Computed values

Q: What does GGA-PBEsol give for the (10-10) facet of D019 Ni3In (13.7 Å thin film)?
A: The net magnetic moment μ is 0.1 μ_B/atom.

Q: What does HSE give for orthorhombic CaPtGa2 [Cmcm]?
A: The calculated band gap is 0.0 eV.

Task: estimate the GGA-PBEsol result for the (001) facet of orthorhombic La2GaTe [Cmcm] (17.4 Å thin film).
Answer: calculated band gap 0.0 eV

Q: What does r2SCAN+D4+SOC give for the (110) facet of monoclinic Ag4CuAl3 [P2/m] (9.8 Å thin film)?
A: The density of electronic states g(E) within roughly 0.2 eV on either side of the Fermi level is 0.279 states/eV per atom.

Task: estimate the HSE result for In substituting for Zn (site 1 of 2) in MgCdZn2Se4 [P3m1] (1 in 8) (remark: doubtful: the run may have ended in a false, metastable or unconverged electronic or spin state).
Answer: calculated largest gap near EF 1.373 eV, total magnetic moment per cell 0.000 Bohr magnetons and maximum site-projected spin moment 0.000 Bohr magnetons

Task: estimate the WC result for tetragonal Ti2Mo2Rh [I4/mmm].
Answer: density of electronic states g(E) within roughly 0.4 eV on either side of the Fermi level 0.548 states/eV per atom

Task: estimate the HSE06+D3(BJ) result for KOsOBr4 [C2/m].
Answer: net magnetic moment μ 0.1 μ_B/atom

Task: estimate the r²SCAN result for the (110) facet of tetragonal WPt4 [I4/m] (4.4 Å thin film).
Answer: calculated band gap 0.0 eV

Q: What does r²SCAN give for a Se dopant on a Te site in orthorhombic La2NTe [Cccm] (1/8 substitution)?
A: The lattice constant a is 5.843 Å, the b lattice parameter is 13.35 Å, the cell parameter along the c axis is 5.940 Å, the mean dopant–neighbour distance over the 16 closest atoms is 3.774 Å and the relative change in volume per atom is -1.116 %.

Q: What does GGA-PBEsol give for monoclinic Y3Cu4Si2 [C2/m]?
A: The bulk modulus is 98 GPa.

Q: What does HSE give for Sn substituting for P (4-fold site) in RbKAuP [Amm2] (1 in 8)?
A: The calculated largest gap near EF is 0.754 eV, the calculated gap between the highest occupied and lowest unoccupied levels is 0.515 eV, the total magnetic moment per cell is 1 Bohr magnetons and the maximum site-projected spin moment is 0.176 Bohr magnetons.

Task: estimate the HSEsol+SOC result for a (100) film of NiAu5 (about 13 Å thick ({100} on the underlying tetragonal axes)) (remark: doubtful).
Answer: E_vac − EF 5.2 eV

Task: estimate the HISS result for triclinic Zr4Ti3N7 [P-1].
Answer: density of electronic states g(E) within roughly 0.4 eV on either side of the Fermi level 0.304 states/eV per atom

Task: estimate the r²SCAN result for tetragonal TaMo23Ir8 [I-4m2].
Answer: lattice constant a 9.947 Å and cell parameter along the c axis 9.959 Å

Task: estimate the HSE result for Ti3VZnAlC2 [Cm] (remark: doubtful: it includes the strain energy of another functional's geometry).
Answer: ΔE_mix vs. P-6m2 V4ZnAlC2 and P-6m2 Ti4ZnAlC2 -8.119 meV/atom

Q: What does rev-vdW-DF2 give for the (001) facet of cubic SrAuP [P213] (13.1 Å thin film) (remark: doubtful: the gap is so narrow that the bands may be crossed or inverted)?
A: The calculated band gap is 0.1 eV.